Simulation summary

compound & case & theory & remark & result \\
\hline
a-SiO$_{2}$ slab with 4.1 surface OH per nm² & reaction O-H* + MoO2Cl2 → O-MoO2Cl* + HCl at a full inhibitor layer of butyltrihydroxysilane (bound by Si(nBu)(OH)3 + H* → SiC4H11O2* + H2O; 2.8 per nm²), A = 1.45 nm², P = 10 Pa & transition-state theory on rev-vdW-DF2//r2SCAN+rVV10 & not checked against measurements; an unconfirmed saddle; one patch of a glass that a learned potential made; the separated products may be too high; the slab has a lower form; with estimated vibrations & log10 of the net rate per site in s⁻¹ at 250 °C, ignoring competing reactions -6.1; log10 of the net rate per site in s⁻¹ at 400 °C, ignoring competing reactions -5.0; log10 of the net rate per site in s⁻¹ at 550 °C, ignoring competing reactions -4.2 \\
bare Ru(0001) & reaction [C5H6O2]H* + Ru(EtCp)(dmpd) → [C5H6O2]Ru(EtCp)* + Hdmpd (Ru(EtCp)(dmpd) = (2,4-dimethylpentadienyl)(ethylcyclopentadienyl)ruthenium) at a full inhibitor layer of acetylacetone (enol) (bound by Hacac → C5H7O2* + ½ H2; 2.5 per nm²), 1.57 nm² cell, gas at 10 Pa & transition-state theory on optB88-vdW//r2SCAN+rVV10 & not checked against measurements; from a constrained structure, not a true saddle; the top may be a constrained point on the way into the layer; with estimated vibrations & log10 of the net rate per site in s⁻¹ at 150 °C, ignoring competing reactions -11.1; log10 of the net rate per site in s⁻¹ at 250 °C, ignoring competing reactions -9.2; log10 of the net rate per site in s⁻¹ at 350 °C, ignoring competing reactions -7.9 \\
amorphous Si3N4 with 4.3 NH2 and 4.3 NH per nm² & reaction [C7H5O2]* + Ru(tmm)(CO)3 → [C7H5O2]Ru(tmm)(CO)2* + CO (Ru(tmm)(CO)3 = tricarbonyl(trimethylenemethane)ruthenium) at a full inhibitor layer of benzoic acid (bound by PhCOOH + NH2* → C7H5O2* + NH3; 4.3 per nm²), 1.16 nm² cell, gas at 10 Pa & transition-state theory on rev-vdW-DF2//r2SCAN+rVV10 & not checked against measurements; from a constrained structure, not a true saddle; its edge-sharing tetrahedra may be unusually reactive; one patch of a glass that a learned potential made; the final products' energy is unknown; the slab has a lower form; with estimated vibrations & log10 of the net rate per site in s⁻¹ at 150 °C, ignoring competing reactions -62.3; log10 of the net rate per site in s⁻¹ at 250 °C, ignoring competing reactions -50.4; log10 of the net rate per site in s⁻¹ at 350 °C, ignoring competing reactions -42.4 \\
bare tungsten(110) & reaction [CH2O]* + Mo(PhEt)2 → [CH2O]Mo(PhEt)* + PhEt (Mo(PhEt)2 = bis(ethylbenzene)molybdenum) at a full inhibitor layer of trimethoxy(propyl)silane (bound by Si(nPr)(OMe)3 → SiC5H13O2* + CH2O* + ½ H2; 2.0 per nm²), A = 1.48 nm², P = 10 Pa & transition-state theory on optB88-vdW//r2SCAN+rVV10 & not checked against measurements; from a constrained structure, not a true saddle; the true top may be higher; with estimated vibrations & log10 of the net rate per site in s⁻¹ at 150 °C, ignoring competing reactions -14.3; log10 of the net rate per site in s⁻¹ at 250 °C, ignoring competing reactions -12.2; log10 of the net rate per site in s⁻¹ at 350 °C, ignoring competing reactions -10.7 \\